Calculated properties

monoclinic SrHf(PO₄)₂ (C2/m, No. 12) was studied in r2SCAN, where its percent change in lattice parameter a per 1% change in volume equals 0.55, its axial strain εb (%) at a volume strain of 1% equals 0.10 and its percent expansion of the c axis for 1% volume expansion equals 0.34.
Mobile holes (h⁺) in hexagonal ZrSe₂ (P6₃mc, No. 186) was studied in HSE06 with spin–orbit coupling, where its Seebeck coefficient α for a doping density of 1e+18/cm³ at 900 K equals 321 μV K⁻¹, its Seebeck coefficient α for a doping density of 1e+19/cm³ at 900 K equals 421 μV K⁻¹, its Seebeck coefficient α for a doping density of 1e+20/cm³ at 900 K equals 238 μV K⁻¹ and its Seebeck coefficient α for a doping density of 1e+21/cm³ at 900 K equals 82 μV K⁻¹.
Conduction-band electrons in monoclinic Sb₂Te₃ (C2/m, No. 12) was studied in r2SCAN with spin–orbit coupling (remark: The undoped crystal's own electrons and holes change the coefficient by 10 μV/K or more up to 10¹⁹ per cm³ at 600 K and up to 10²⁰ at 900 K, and the second set's often at heavier doping and lower temperature too. Those values hang on the gap, and on giving electrons and holes the same relaxation time. r2SCAN usually makes a gap too narrow. HSE06 gives these bands a gap of 0.38 eV), where its (S²σ/τ)_max at T = 300 K equals 9.4 ×10¹⁰ W/(m K² s), its (S²σ/τ)_max at T = 600 K equals 20 ×10¹⁰ W/(m K² s) and its (S²σ/τ)_max at T = 900 K equals 29 ×10¹⁰ W/(m K² s).
CaGeO₃ perovskite (Pnma, No. 62) (for T = 300 K) was studied in r2SCAN, where its lattice heat conductivity equals 8.8 W/(m K), its κ_lat without phonon-isotope scattering equals 8.9 W/(m K), its lattice thermal conductivity including grain-boundary scattering (100 nm grains) equals 6.2 W/(m K), its lattice component of thermal diffusivity equals 2.9 mm²/s, its ρc_v equals 3.05 MJ/(m³ K) and its anharmonic phonon line width in % of frequency (heat-capacity-weighted average) equals 2.1.
Y2RuPd (P4/mmm) was studied in r2SCAN, where its intraband plasma frequency Ωp equals 3.7 eV, its vF,rms equals 0.53 ×10⁶ m/s, its density of states at the Fermi level for both spins equals 0.38 per eV per atom, its dimensionless electron–phonon coupling (EPC) strength λ equals 0.14, its transport e-ph coupling strength (λtr) equals 0.14 and its median phonon energy weighted by α_tr²F(ω)/ω equals 15 meV.
monoclinic AuScSnTe₃ (P2₁/m, No. 11) was studied in r2SCAN with spin–orbit coupling (remark: The undoped crystal's own electrons and holes change the coefficient by 10 μV/K or more up to 10¹⁹ per cm³ at 600 K and up to 10²⁰ at 900 K, and the second set's often at heavier doping and lower temperature too. Those values hang on the gap, and on giving electrons and holes the same relaxation time. r2SCAN usually makes a gap too narrow. HSE06 gives these bands a gap of 0.54 eV), where its intrinsic Seebeck coefficient at 300 K equals 74 μV K⁻¹, its intrinsic Seebeck coefficient at 600 K equals 62 μV K⁻¹ and its intrinsic Seebeck coefficient at 900 K equals 50 μV K⁻¹.
Mobile holes (h⁺) in tetragonal TlAlF₄ (I4/mcm, No. 140) was studied in r2SCAN with spin–orbit coupling, where its Seebeck coefficient α for a doping density of 1e+18/cm³ at 300 K equals 672 μV K⁻¹, its Seebeck coefficient α for a doping density of 1e+19/cm³ at 300 K equals 474 μV K⁻¹, its Seebeck coefficient α for a doping density of 1e+20/cm³ at 300 K equals 280 μV K⁻¹ and its Seebeck coefficient α for a doping density of 1e+21/cm³ at 300 K equals 107 μV K⁻¹.
Electrons in Cs2UO2Cl4 (C2/m) was studied in r2SCAN with spin–orbit coupling (remark: The electrons are so heavy that they may hop rather than move in bands, which the calculation assumes), where its Seebeck coefficient α for a doping density of 1e+18/cm³ at 300 K equals -768 μV K⁻¹, its Seebeck coefficient α for a doping density of 1e+19/cm³ at 300 K equals -570 μV K⁻¹, its Seebeck coefficient α for a doping density of 1e+20/cm³ at 300 K equals -370 μV K⁻¹ and its Seebeck coefficient α for a doping density of 1e+21/cm³ at 300 K equals -163 μV K⁻¹.
Within PBEsol with spin–orbit coupling, vulcanite CuTe is found to have a superconducting energy gap of 0.097 meV, a relative variation of the superconducting energy gap Δ of 240 %, a London length λL of 47 nm, a ξ of 1100 nm, a γ (with electron-phonon mass enhancement) of 2.5 mJ/(K² mol of formula units) and a density of states at the Fermi level for both spins of 0.35 per eV per atom.
Within PBEsol, YRh4Si2 (Pnma) is found to have a temperature coefficient of resistivity at 300 K of 0.37 % per K, a volume resistivity at 77 K of 10 uOhm cm, a 8 nm wire resistivity at 300 K along the best of three axes of 51 uOhm cm, a current-weighted MFP at 300 K of 5.9 nm, a Drude scattering time τ at 300 K of 17 fs and a κe (Wiedemann–Franz, 300 K) of 12 W/(m K).
Within r2SCAN and HSE06, orthorhombic Gd(SO₄)F (Pnma, No. 62) is found to have an optical dielectric constant of 2.63, an ε0 − ε∞ of 5.39, a refractive index (RI) of 1.62, a birefringence δ of 0.044, a below-bandgap Fresnel reflectance of 0.056 and an electronic polarizability volume of 8.04 Å³ per formula unit.
Holes in Rb2SiF6 (Fm-3m) was studied in HSE06 with spin–orbit coupling (remark: The holes are so heavy that they may hop rather than move in bands, which the calculation assumes), where its Seebeck coefficient α for a doping density of 1e+18/cm³ at 300 K equals 870 μV K⁻¹, its Seebeck coefficient α for a doping density of 1e+19/cm³ at 300 K equals 672 μV K⁻¹, its Seebeck coefficient α for a doping density of 1e+20/cm³ at 300 K equals 473 μV K⁻¹ and its Seebeck coefficient α for a doping density of 1e+21/cm³ at 300 K equals 274 μV K⁻¹.
Within r2SCAN+U, tetragonal ErCrO₄ (I4₁22, No. 98) is found to have a max. phonon frequency of 950 cm⁻¹, a ⟨ωph⟩ of 374 cm⁻¹, a Debye temperature from the mean phonon frequency of 718 K, a maximum phonon gap width Δω_max of 272 cm⁻¹, a zero-point vibrational energy (ZPVE) of 69.6 meV atom⁻¹ and a mass-specific isochoric heat capacity at 298 K of 0.397 J/g·K.
Within r2SCAN, orthorhombic TiW (Cmmm, No. 65) is found to have a 1D u_rms(Ti) at 298 K of 0.076 Å and a 1D u_rms(W) at 298 K of 0.063 Å.
Ta3Sb(PO4)6 (R3) was studied in r2SCAN, where its vibrational free energy F_vib at T = 50 K equals 91 meV atom⁻¹, its vibrational free energy F_vib at T = 100 K equals 90 meV atom⁻¹, its vibrational free energy F_vib at T = 200 K equals 81 meV atom⁻¹, its vibrational free energy F_vib at T = 298 K equals 66 meV atom⁻¹, its vibrational free energy F_vib at T = 600 K equals -11 meV atom⁻¹ and its vibrational free energy F_vib at T = 1000 K equals -164 meV atom⁻¹.
Nb2Si2O8(SO4) (Cc) was studied in r2SCAN, where its refractive index for light polarized at θ = 12° from z and φ = 0° from x equals 1.756, its refractive index nb (E ∥ b) equals 1.791 and its refractive index for light polarized at θ = 78° from z and φ = 180° from x equals 1.795.